| Crystal | Case | Functional | Remark | Result |
|---|---|---|---|---|
| methylated amorphous SiO2 (a model of SiOCH), with 2.8 Si-CH3 and 1.4 OH per nm² | reaction PH2(tBu) → C4H10P* + H* (by P-H scission, with the H going to the surface's O, opening one of the surface's Si-O bonds; PH2(tBu) = (tert-butyl)phosphine), 1.45 nm² cell | r2SCAN+rVV10 | one patch of a glass that a learned potential made; the slab may have a lower form | length of the new H-O bond in the product 0.96 Å; length of the new P-Si bond in the product 2.27 Å |
| InGaZnO4 (amorphous, low density, 4.75 g/cm³) | O atom (bonded to 3 In and 1 Ga; 3.91 Å from the defect) at interstitial H (charge -1; as a hydroxyl; nearest metals Ga at 2.4 Å, Zn at 2.6 Å, In at 2.8 Å, Zn at 3.3 Å and Zn at 3.4 Å) | LAK on r2SCAN geometries | such values missed their lab check; a learned potential made the glass; metals trap two of the electrons, and in HSE06 such forms are almost never as stable as charge +1; includes a lasting rearrangement of the glass | quadrupole coupling C_Q of ¹⁷O -3.87 MHz |
| the gas-phase ion-pair formation e⁻ + Nb(OEt)4 → Nb(OEt)3⁺ + OEt⁻ + e⁻ | - | ωB97M-V//ωB97X-D3(BJ) | not checked against measurements | thermochemical threshold energy at 0 K 7.83 eV |
| SiHCH3* → CH3* + SiH* on Si-terminated Mo3Si(110) | - | optB88-vdW//rev-vdW-DF2 | the same calculation in rev-vdW-DF2 missed its lab check | activation barrier from the adsorbed reactant 1.14 eV |